Calculated properties

[rev-vdW-DF2] pristine Rh(111), ordered monolayer of the phosphonic acid C10H6F17O3P (R-PO(OH)2 → RPO3H* + ½ H2, R = 1H,1H,2H,2H-perfluorodecyl), 2.68 molecules per nm², 1 per cell (remark: not checked against measurements): reaction energy per molecule (from the uncoated surface and the gas, negative if favourable) = -1.89 eV, reaction energy per area (from the uncoated surface and the gas, negative if favourable) = -5.1 eV/nm², work function of the uncoated surface = 5.45 eV
[DD-PBE0 on HSE06 geometries] α-quartz SiO2, interstitial sodium adjacent to a gallium atom occupying a silicon lattice site (Na_{i}–Ga_{Si}), charge +1, spin 1/2, about C1 symmetry, nucleus: Si with 4 O at 1.60 to 1.62 Å, 3.68 Å from the atom with the most spin (remark: HSE06, which gave the structure, may spread the hole too far; the isotropic part lacks core polarization): isotropic ²⁹Si hyperfine coupling a = 2.01 MHz, axial ²⁹Si hyperfine coupling b (A∥ = a + 2b) = -0.26 MHz